Simulation summary

HSE06 on r²SCAN geometries gives Ni interstitial at the 30° Shockley partial dislocation in cubic silicon (space group No. 227) (Burgers vector 1/6⟨112⟩, line along ⟨110⟩, glide plane (111), core structure: glide set, with its core atoms paired along the line, one defect per 15.4 Å of line) (remark: the same calculation in r2SCAN missed its lab check) a binding energy to the dislocation (positive if they attract, charge 0) of 0.61 eV.
HSE06 on r²SCAN geometries predicts that boron on the carbon sublattice at the C core of a basal 90° Shockley partial in hexagonal silicon carbide (space group No. 186) (4H polytype, Burgers vector 1/3⟨1-100⟩, line along ⟨11-20⟩, glide plane (0001), core structure: glide set, with the double-period reconstruction, one defect per 12.3 Å of line) (remark: the same calculation in r2SCAN missed its lab check in Si) has a binding energy to the dislocation (positive if they attract, charge -1) of 1.28 eV, a binding energy to the dislocation (positive if they attract, charge +1) of 3.11 eV and a binding energy to the dislocation (positive if they attract, charge 0) of 2.05 eV.
HSE06 on r²SCAN geometries gives the As vacancy at the Ga-core 90° Shockley partial in cubic gallium(III) arsenide (space group No. 216) (Burgers vector 1/6⟨112⟩, line along ⟨110⟩, glide plane (111), core structure: glide set, with the double-period reconstruction, one defect per 16.0 Å of line) (remark: the same calculation in r2SCAN missed its lab check in Si; includes the potential of a charged line, which depends on the cell) a binding energy to the dislocation (positive if they attract, charge +1) of 1.68 eV and a binding energy to the dislocation (positive if they attract, charge -1) of 1.27 eV.
PBEsol gives Nb_Mo at the 1/2⟨111⟩ screw dislocation in cubic molybdenum (space group No. 229) (b = 1/2⟨111⟩, line direction ⟨111⟩, defect spacing of 8.1 Å along the line) (remark: the same calculation in r2SCAN missed its lab check in other metals; only the best place tried, as it's hardly bound or is repelled) a binding energy to the dislocation (positive if they attract) of 0.00 eV.